CoCrS2 (P-4m2)
functional: r²SCAN+rVV10
exfoliation energy: 21.5 meV/Å²
exfoliation energy: 76 meV/atom
layer states at Fermi level: 0.23 per eV per atom
layer band overlap: 0.50 eV

Mg3VCl8 (R-3m)
functional: r²SCAN+U+rVV10
exfoliation energy: 11.7 meV/Å²
exfoliation energy: 44 meV/atom
layer ionisation energy: 6.22 eV
layer electron affinity: 2.68 eV
layer thickness between outermost nuclei: 2.74 Å